a 5-layer stack of WS2 in AbA CaC AbA BaB AcA stacking, sites lettered from the bottom, anions in capitals by optB86b-vdW (remark: not checked against measurements) -> lattice constant (fixed at the monolayer value) 3.168 Å, E_b per interface 25.17 meV/Å², potential step (top vacuum minus bottom vacuum) -57.7 mV, vertical 2D polarization (up is positive) -0.511 pC/m
a 5-layer stack of MoS2 in AbA BcB AbA BaB CbC stacking, sites lettered from the bottom, anions in capitals by r2SCAN+rVV10 -> lattice constant (fixed at the monolayer value) 3.171 Å